PBEsol run on IrCa4O6 (R-3c), Ga dopant on an Ir site, on 1 of 4 sublattice sites finished: net spin magnetisation per cell = 4 μB, maximum site-projected spin moment = 0.645 μB
PET-OMAD-S (machine-learned potential) run on Mg4ZnSn3 (P4/mmm) finished: lowest ω_opt(Γ) (< 0 if imaginary) = 23.39 cm-1
r²SCAN run on Sn2Cu9Mg (C2/m), neutral Cu vacancy (site 3 of 3), supercell of 36 atoms finished: D(E) averaged from about 0.4 eV below to about 0.4 eV above EF = 0.337 states/eV per atom
PBEsol run on Al2BiLaO6 (R32), Pb dopant on a Bi site, on 1 of 4 sublattice sites finished: net spin magnetisation per cell = 0.988 μB, maximum site-projected spin moment = 0.188 μB
PBEsol run on Pt3RhRu4(110) (P4mm), film thickness 3.8 Å finished: surface energy per unit area = 2.8 J m-2
r²SCAN run on Al2GaBP4 (P3m1) finished: lattice parameter along the a axis = 3.695 Å, unit-cell edge length c = 12.34 Å
r²SCAN run on dicobalt boride (I4/mcm) finished: lattice parameter along the a axis = 4.920 Å, unit-cell edge length c = 4.261 Å, density ρ = 8.286 g cm⁻³, average nearest-neighbor distance = 2.116 Å, avg. distance from B to its 10 NNs = 2.119 Å; vs experiment: a = 5.01, c = 4.21 Å (CuAl2 type (C16)), density = 8.05 g/cm³ (tetragonal)
TASK run on CrGaB2O6 (R-3), Zn substituting for B, 1 in 8 finished: net spin magnetisation per cell = 11 μB, maximum site-projected spin moment = 3.037 μB